La₄N₂O₃ (010) (space group C2/m, monoclinic), t_film = 3.7 Å; LDA; calculated Eg^dir: 1.451 eV
ordered Sn₀.₅Ge₀.₅Se₂ (101) (space group P4̄2c, tetragonal), t_film = 15.1 Å; HSE06; calculated Eg^dir: 1.334 eV